First-principles data

## NaAlSnTe2Se2 (C2)
DFT (PBEsol) results
longitudinal wave velocity of the polycrystalline aggregate: 2.534 km/s
transverse sound velocity v_t of the polycrystalline aggregate: 1.333 km/s
Debye characteristic temperature from elastic data: 139.7 K